Computed values

Crystal & Space group & Method & Largest spin moment on one atom [μB] \\
\hline
trigonal barium europium antimonide Ba2EuSb2 & P-3m1 & DFT (r2SCAN) & 6.617 \\